At the r2SCAN level, Mn2NiPtSb2 (I-42d) shows an energy of formation of -0.5 eV per atom. According to HSE06, spinel Co3S4 has a calculated band gap of 1.6 eV. According to r2SCAN, Al5Ge (Cmmm) has a net moment of 0.0 μB per atom. According to r2SCAN, monoclinic Gd7BiNb8O32 (#5) has a density of 6.95 g/cm³, an energy above competing phases of 3 meV/atom and a cohesive energy of 6.87 eV/atom. At the r2SCAN level, orthorhombic LaMgNi2 (#51) shows a shear modulus of 23 GPa and a Young's modulus of 61 GPa. According to r²SCAN+rVV10, Ca8In3 (P-1) has an energy of formation of -0.4 eV per atom. At the r²SCAN+U level, triclinic Fe7Si4O16 (#2) shows a shear modulus of 56 GPa and a Young's modulus of 146 GPa. According to r²SCAN+U, Sr15HgCo8Nb8O48 (I-4) has an energy of formation of -2.7 eV per atom.